MgSnSb₂ (space group R3m, no. 160) / GGA-PBEsol / density of states within about 0.2 eV of the Fermi level 0.163 states/eV per atom / mean Fermi velocity 3.646 10⁵ m/s